Simulation summary

Calculations on tetragonal SrMnRhAs2 [I-4m2, #119] with r2SCAN yield a bulk modulus K of 69 GPa.
With r2SCAN, we obtain for orthorhombic CaMg5In6 [Immm, #71] a bulk modulus K of 44 GPa.
With r²SCAN+U, we obtain for monoclinic NaFe3(SO4)2(OH)6 [C2, #5] a bulk modulus K of 60 GPa.
With r²SCAN+U, we obtain for orthorhombic Sr(VO)2(PO4)2 [Fdd2, #43] a bulk modulus K of 117 GPa.
With r2SCAN, we obtain for triclinic AgV2O6 [P-1, #2] a bulk modulus K of 98 GPa.
With r2SCAN, we obtain for orthorhombic La2Au3Al4Si2 [Cmmm, #65] a bulk modulus K of 105 GPa.
Calculations on orthorhombic LaB [Cmcm, #63] with r²SCAN+rVV10 yield a bulk modulus K of 50 GPa.
Calculations on monoclinic Ni2Rh2IrPt2 [C2/m, #12] with r2SCAN yield a bulk modulus K of 246 GPa.
With r2SCAN, we obtain for orthorhombic Mg2OS [Pmmn, #59] a bulk modulus K of 100 GPa.
Calculations on orthorhombic Mg6Ag5Au [Cmmm, #65] with r2SCAN yield a bulk modulus K of 74 GPa.
Calculations on YPdGa6 [P4/mmm] with r2SCAN yield a bulk modulus K of 89 GPa.
Calculations on Cu2SbTe2 [P63/mmc] with r²SCAN+rVV10 yield a bulk modulus K of 47 GPa.
With r2SCAN, we obtain for Zr2Rh5Ge [Pbam] a bulk modulus K of 216 GPa.
Calculations on orthorhombic MgRh3Sn2 [Cmmm, #65] with r2SCAN yield a bulk modulus K of 163 GPa.
With r²SCAN+rVV10, we obtain for AuCr2Te4 [Fd-3m] a bulk modulus K of 66 GPa.
Calculations on Y6TeSe5 [C2/m] with r²SCAN+rVV10 yield a bulk modulus K of 80 GPa.
Calculations on rhombohedral LaZr4S8 [R-3m, #166] with r2SCAN yield a bulk modulus K of 57 GPa.
Calculations on triclinic Ca2FeRhO6 [P-1, #2] with r²SCAN+U yield a bulk modulus K of 172 GPa.
Calculations on tetragonal Mn3ZnGa2 [P4/mmm, #123] with r2SCAN yield a bulk modulus K of 90 GPa.
Calculations on monoclinic LaPdF7 [P21/c, #14] with r2SCAN yield a bulk modulus K of 42 GPa.
With r2SCAN, we obtain for trigonal CaAg2S2 [P-3m1, #164] a bulk modulus K of 66 GPa.
With r²SCAN+U, we obtain for triclinic MgV4O10 [P-1, #2] a bulk modulus K of 72 GPa.
With r2SCAN, we obtain for orthorhombic LaRhSi2 [Cmcm, #63] a bulk modulus K of 120 GPa.
With r2SCAN, we obtain for monoclinic Hf8C3N4 [C2/m, #12] a bulk modulus K of 246 GPa.